Calculated properties

Ce-doped polar orthorhombic Hf0.5Zr0.5O2 (Pca2₁) with Ce on 12.5% of cation sites, σ = 0, single SQS configuration, Hf14Zr14Ce4O64
functional: PBEsol
remark: not checked against measurements
Hill-averaged bulk modulus: 210 GPa
G_VRH: 98 GPa

C-doped polar orthorhombic HfO2 (Pca2₁) with C on 6.25% of cation sites, σ = 0, single SQS configuration, Hf30C2O64
functional: r²SCAN+rVV10
remark: not checked against measurements
Hill-averaged bulk modulus: 211 GPa
G_VRH: 104 GPa

Fe-substituted polar orthorhombic HfO2 with Fe on 12.5% of cation sites and 3.12% of the O sites vacant to compensate it, σ = 0, single SQS configuration, Hf28Fe4O62
functional: HSE06
remark: not checked against measurements
Hill-averaged bulk modulus: 183 GPa
G_VRH: 90 GPa

C-doped polar orthorhombic Hf0.5Zr0.5O2 (Pca2₁) with C on 12.5% of cation sites, σ = 0, single SQS configuration, Hf14Zr14C4O64
functional: PBEsol
remark: not checked against measurements; uncertain, as one strain is very soft
Hill-averaged bulk modulus: 160 GPa
G_VRH: 62 GPa

N-doped Pca2₁ ZrO2 with N substituting on 3.12% of the anion sublattice and compensating O vacancies on 1.56% of O sites, no external stress, supercell composition Zr32O61N2
functional: r2SCAN
remark: not checked against measurements
Hill-averaged bulk modulus: 209 GPa
G_VRH: 102 GPa

Hf0.75Zr0.25O2 in the polar orthorhombic phase (space group Pca2_1, No. 29) with uncompensated V_O on 4.69% of O sites, σ = 0, single SQS configuration, Hf24Zr8O61
functional: PBEsol
remark: not checked against measurements
Hill-averaged bulk modulus: 207 GPa
G_VRH: 104 GPa

Pca2_1 HfO2:(Al,Si) with 6.25% Al and 3.12% Si on the cation sublattice and 1.56% charge-compensating V_O on the O sublattice, σ = 0, single SQS configuration, Hf29Al2SiO63
functional: r²SCAN+rVV10
remark: not checked against measurements; uncertain, as one strain is very soft
Hill-averaged bulk modulus: 200 GPa
G_VRH: 72 GPa

tetragonal (P42/nmc) ZrO2 with Y on 6.25% of the cation sites, Ti on 3.12% of the cation sites and compensating vacancies on 1.56% of the O sites, stress-free, one quasi-random Zr29Y2TiO63 cell
functional: r²SCAN+rVV10
remark: not checked against measurements
Hill-averaged bulk modulus: 197 GPa
G_VRH: 68 GPa

Sr-substituted polar orthorhombic Hf0.25Zr0.75O2 with Sr on 3.12% of cation sites and 1.56% of the O sites vacant to compensate it, σ = 0, single SQS configuration, Zr24Hf7SrO63
functional: r²SCAN+rVV10
remark: not checked against measurements
Hill-averaged bulk modulus: 205 GPa
G_VRH: 104 GPa

monoclinic (P21/c) Hf0.5Zr0.5O2 with Mg on 9.38% of the cation sites and compensating vacancies on 4.69% of the O sites, stress-free, one quasi-random Zr15Hf14Mg3O61 cell
functional: r²SCAN+rVV10
remark: not checked against measurements
Hill-averaged bulk modulus: 191 GPa
G_VRH: 88 GPa

Pca21-phase HfO2 with tin on 3.12% of its cation sites and charge-uncompensated vacancies on 3.12% of its O sites, σ = 0, single SQS configuration, Hf31SnO62
functional: LDA
remark: not checked against measurements
Hill-averaged bulk modulus: 222 GPa
G_VRH: 112 GPa

polar orthorhombic Hf0.5Zr0.5O2 (space group Pca2₁), σ = 0, single SQS configuration, Hf16Zr16O64
functional: PBEsol
remark: not checked against measurements
Hill-averaged bulk modulus: 215 GPa
G_VRH: 109 GPa